DFT results

crystal  theory  remark  per-path rate constant for adatom hopping on the terrace at 25 °C [s⁻¹]  per-path rate constant for adatom hopping on the terrace at 100 °C [s⁻¹]  per-path rate constant for adatom hopping on the terrace at 250 °C [s⁻¹]  per-path rate constant for adatom hopping on the terrace at 400 °C [s⁻¹]
single Ir adatom at an A-type step on Ir(111) with W in every other edge site  transition-state theory on r2SCAN+rVV10  this method missed its lab check on barriers; the added element's arrangement is assumed  5500  300000  2.9e+07  3.7e+08
a single Rh adatom at an A step (with a square microfacet), with Mg in every second site of its edge, of Rh(111)  transition-state theory on PBEsol  the same calculation in r2SCAN+rVV10 missed its lab check on barriers; the adatom is metastable, as it's lower once it enters or rearranges the surface; the added element's arrangement is assumed  1.5e+09  6.6e+09  3.5e+10  8.9e+10